formula & case & method & result \\
\hline
isolated system of one neutral boron atom and one neutral iridium atom & lowest-lying electronic state obtained & scalar-relativistic r²SCAN & energy of the next electron configuration found above the lowest (1.3 Å apart) 0.57 eV; energy of the next electron configuration found above the lowest (1.4 Å apart) 0.20 eV; energy of the next electron configuration found above the lowest (1.5 Å apart) 0.11 eV \\
isolated system of one neutral potassium atom and one neutral thallium atom & lowest-lying electronic state obtained & scalar-relativistic r²SCAN & energy of the next electron configuration found above the lowest (2.2 Å apart) 0.65 eV; energy of the next electron configuration found above the lowest (2.4 Å apart) 0.37 eV; energy of the next electron configuration found above the lowest (2.6 Å apart) 0.10 eV; energy of the next electron configuration found above the lowest (2.8 Å apart) 0.14 eV; energy of the next electron configuration found above the lowest (3 Å apart) 0.34 eV \\
isolated system of one neutral hafnium atom and one neutral tantalum atom & lowest-lying electronic state obtained & scalar-relativistic r²SCAN & energy of the next electron configuration found above the lowest (1.4 Å apart) 0.93 eV; energy of the next electron configuration found above the lowest (1.5 Å apart) 0.70 eV; energy of the next electron configuration found above the lowest (1.8 Å apart) 0.45 eV; energy of the next electron configuration found above the lowest (2 Å apart) 0.02 eV; energy of the next electron configuration found above the lowest (2.2 Å apart) 0.13 eV \\
isolated system of one neutral copper atom and one neutral palladium atom & lowest-lying electronic state obtained & scalar-relativistic r²SCAN & energy of the next electron configuration found above the lowest (0.4 Å apart) 0.72 eV; energy of the next electron configuration found above the lowest (0.45 Å apart) 0.06 eV; energy of the next electron configuration found above the lowest (1.1 Å apart) 0.95 eV; energy of the next electron configuration found above the lowest (1.5 Å apart) 0.93 eV; energy of the next electron configuration found above the lowest (1.6 Å apart) 0.71 eV; energy of the next electron configuration found above the lowest (1.8 Å apart) 0.46 eV \\
an isolated pair of neutral Ti and Rh atoms & lowest electronic state found & scalar-relativistic r²SCAN & energy of the next electron configuration found above the lowest (1.5 Å apart) 0.05 eV \\
isolated system of one neutral lithium atom and one neutral lutetium atom & lowest-lying electronic state obtained & scalar-relativistic r²SCAN & energy of the next electron configuration found above the lowest (0.125 Å apart) 0.19 eV; energy of the next electron configuration found above the lowest (0.15 Å apart) 0.08 eV; energy of the next electron configuration found above the lowest (0.2 Å apart) 0.69 eV; energy of the next electron configuration found above the lowest (0.25 Å apart) 0.96 eV; energy of the next electron configuration found above the lowest (0.3 Å apart) 0.62 eV; energy of the next electron configuration found above the lowest (0.35 Å apart) 0.19 eV \\
isolated system of one neutral tellurium atom and one neutral bismuth atom & lowest-lying electronic state obtained & scalar-relativistic r²SCAN & energy of the next electron configuration found above the lowest (0.45 Å apart) 0.63 eV; energy of the next electron configuration found above the lowest (0.6 Å apart) 0.21 eV; energy of the next electron configuration found above the lowest (0.7 Å apart) 0.22 eV; energy of the next electron configuration found above the lowest (0.8 Å apart) 0.14 eV; energy of the next electron configuration found above the lowest (0.9 Å apart) 0.25 eV; energy of the next electron configuration found above the lowest (1 Å apart) 0.35 eV \\
isolated system of one neutral selenium atom and one neutral lanthanum atom & lowest-lying electronic state obtained & scalar-relativistic r²SCAN & energy of the next electron configuration found above the lowest (0.35 Å apart) 0.92 eV; energy of the next electron configuration found above the lowest (0.45 Å apart) 0.14 eV; energy of the next electron configuration found above the lowest (0.5 Å apart) 0.29 eV; energy of the next electron configuration found above the lowest (0.6 Å apart) 0.56 eV; energy of the next electron configuration found above the lowest (0.7 Å apart) 0.43 eV; energy of the next electron configuration found above the lowest (0.8 Å apart) 0.88 eV \\
isolated system of one neutral yttrium atom and one neutral tin atom & lowest-lying electronic state obtained & scalar-relativistic r²SCAN & energy of the next electron configuration found above the lowest (0.8 Å apart) 0.02 eV; energy of the next electron configuration found above the lowest (0.9 Å apart) 0.06 eV; energy of the next electron configuration found above the lowest (1 Å apart) 0.11 eV; energy of the next electron configuration found above the lowest (1.1 Å apart) 0.29 eV; energy of the next electron configuration found above the lowest (1.2 Å apart) 0.60 eV; energy of the next electron configuration found above the lowest (1.3 Å apart) 0.77 eV \\
an isolated pair of neutral F and Sc atoms & lowest electronic state found & scalar-relativistic r²SCAN & energy of the next electron configuration found above the lowest (0.9 Å apart) 0.55 eV; energy of the next electron configuration found above the lowest (1 Å apart) 0.02 eV; energy of the next electron configuration found above the lowest (1.1 Å apart) 0.31 eV; energy of the next electron configuration found above the lowest (1.2 Å apart) 0.41 eV; energy of the next electron configuration found above the lowest (1.3 Å apart) 0.36 eV; energy of the next electron configuration found above the lowest (1.4 Å apart) 0.23 eV \\
isolated system of one neutral cadmium atom and one neutral tantalum atom & lowest-lying electronic state obtained & scalar-relativistic r²SCAN & energy of the next electron configuration found above the lowest (0.4 Å apart) 0.17 eV; energy of the next electron configuration found above the lowest (0.45 Å apart) 0.64 eV; energy of the next electron configuration found above the lowest (0.5 Å apart) 0.59 eV; energy of the next electron configuration found above the lowest (0.6 Å apart) 0.30 eV; energy of the next electron configuration found above the lowest (0.7 Å apart) 0.53 eV; energy of the next electron configuration found above the lowest (0.8 Å apart) 0.22 eV \\
isolated system of one neutral neon atom and one neutral rhodium atom & lowest-lying electronic state obtained & scalar-relativistic r²SCAN & energy of the next electron configuration found above the lowest (0.2 Å apart) 0.13 eV; energy of the next electron configuration found above the lowest (0.45 Å apart) 0.33 eV; energy of the next electron configuration found above the lowest (0.6 Å apart) 0.53 eV; energy of the next electron configuration found above the lowest (1.1 Å apart) 0.80 eV; energy of the next electron configuration found above the lowest (1.2 Å apart) 0.40 eV; energy of the next electron configuration found above the lowest (1.3 Å apart) 0.08 eV \\